1. sinoite (Si2ON2), interstitial Au: r2SCAN meta-GGA (remark: this charge state isn't settled) Bader charge of the Au atom in charge state -3 -0.72 e